First-principles data

[rev-vdW-DF2] In2Ga2S3Se [Cm], sheet, 2 layers (remark: doubtful): electron affinity χ = 4.92 eV
[HSE06] Pt7Ag5 [Pmm2, #25], neutral Pt vacancy (V_Pt) (site 2 of 5), supercell of 36 atoms: density of states within about 0.4 eV of the Fermi energy = 0.478 states/eV per atom
[r2SCAN] HgSe, neutral Hg vacancy (V_Hg) in a sheet, supercell of 32 atoms: geometric thickness (center to center of the outermost atoms) = 3.882 Å, mean outward NN displacement Δr around the defect = -0.645 Å, greatest distance moved by any host atom = 1.409 Å
[LDA] CaB2S4 [Cc, #9], neutral Ca vacancy (V_Ca), 42-atom simulation cell, with respect to the elemental phases (remark: doubtful: it includes the strain energy of another functional's geometry): defect formation energy = 6.38 eV
[r²SCAN+SOC] MoSi2-type Ti2Pd [I4/mmm, #139], Si-on-Ti substitution (Si_Ti), site fraction 1/18: density of states within about 0.4 eV of the Fermi energy = 0.726 states/eV per atom
[LDA] Ga2AlAs3 [P3m1, #156], neutral Ga vacancy (V_Ga) (site 1 of 4), 36-atom simulation cell, with respect to the elemental phases (remark: doubtful: it includes the strain energy of another functional's geometry): defect formation energy = 3.43 eV
[PBEsol] Sc2Ir3Ga [P-3m1, #164]: density of states within about 0.4 eV of the Fermi energy = 0.172 states/eV per atom, G_VRH = 95.56 GPa, aggregate Young's modulus Y (VRH) = 247.7 GPa, elastic stiffness coefficient c11 = 335.2 GPa, elastic stiffness coefficient c12 = 139.6 GPa, elastic stiffness coefficient c13 = 132.2 GPa
[r2SCAN] Li2TiO3 [C2/c], neutral Li-on-Ti antisite, 36-atom cell: mean outward NN displacement Δr around the defect = 0.042 Å, greatest distance moved by any host atom = 0.133 Å
[PBEsol] Ti2V2C3N [R-3m, #166]: incompressibility = 306 GPa
[PBEsol] YTaCo4B4 [P4/mmm, #123], neutral B vacancy (V_B) (4-fold site), supercell of 40 atoms: density of states within about 0.4 eV of the Fermi energy = 0.620 states/eV per atom
[rev-vdW-DF2] SrPtCuAl5 [Imm2, #44]: density of states within about 0.2 eV of the Fermi energy = 0.272 states/eV per atom
[PBEsol] Sc2Pt5Zn, (100)-cut slab, about 8 Å thick, orientation given in the ordered crystal's axes, with palladium in place of the outermost platinum: density of states within about 0.2 eV of the Fermi energy = 0.400 states/eV per atom